Simulation summary

With revPBE, we obtain for rock salt AgF [Fm-3m] (+2.4% axial strain along [001] at fixed cross-section) (remark: doubtful) a density of states within about 0.2 eV of the Fermi level of 0.151 states/eV per atom.